At the r2SCAN+rVV10 level, rock-salt LaTe shows a closest La–Te contact distance of 3.23 Å.
According to r2SCAN+U+rVV10, Mn4SiO4(TeO3)Br2 in P21/m has a closest Si–O contact distance of 1.63 Å, a closest O–Te contact distance of 1.90 Å, a closest Mn–O contact distance of 2.06 Å and a closest Mn–Br contact distance of 2.57 Å.
At the r2SCAN+rVV10 level, CdSnP₂ chalcopyrite shows a closest Sn–P contact distance of 2.52 Å and a closest Cd–P contact distance of 2.56 Å.
At the r2SCAN level, Pb₂CuO(PO₄)(SO₄) in P2₁/m shows a closest S–O contact distance of 1.47 Å, a closest P–O contact distance of 1.51 Å, a closest Cu–O contact distance of 1.79 Å and a closest Pb–O contact distance of 2.41 Å.
According to r2SCAN+rVV10, CsF·2H2O in Pmc21 has a closest O–H contact distance of 0.98 Å, a closest H–F contact distance of 1.68 Å and a closest Cs–O contact distance of 2.98 Å.
According to r2SCAN+rVV10, Sr₂NiIr in R3m has a closest Ni–Ir contact distance of 2.40 Å, a closest Sr–Ir contact distance of 3.12 Å and a closest Sr–Ni contact distance of 3.12 Å.
At the r2SCAN level, Ir4ZnB3 in Pmmm shows a closest Ir–B contact distance of 2.11 Å and a closest Ir–Zn contact distance of 2.76 Å.
At the r2SCAN+rVV10 level, AgCuAl₂Te₄ in I4̄ shows a closest Cu–Te contact distance of 2.58 Å, a closest Al–Te contact distance of 2.62 Å and a closest Ag–Te contact distance of 2.75 Å.